Computed values

[PBEsol on HSE06 geometries] magnesium monoxide (MgO), B atom occupying a Mg lattice site adjacent to a Ti atom occupying a Mg lattice site (BMg–TiMg), charge -1, spin 1, about Cs symmetry: net spin on all the B atoms = 0.44 electrons, net spin on all the Mg atoms = 0.08 electrons, net spin on all the O atoms = 0.35 electrons, net spin on all the Ti atoms = 1.13 electrons
[DD-PBE0 on HSE06 geometries] BN [F-43m], O on N's site next to S on N's site, charge +1, spin 1/2, about Cs symmetry (remark: this charge is never the stable one): net spin on all the B atoms = 0.74 electrons, net spin on all the N atoms = 0.12 electrons, net spin on all the O atoms = 0.08 electrons, net spin on all the S atoms = 0.06 electrons